DFT results

## Hf6NiSe2 (space group P31m), neutral Ni interstitial, 27-atom cell, from the pure elements
DFT-HSE06 results
remark: doubtful: it includes the strain energy of another functional's geometry
ΔEf: 1.12 eV

## (001)-oriented InTaO4 surface (space group C2/m), 6.6 Å film
DFT-r2SCAN results
surface energy per unit area: 1.23 J/m^2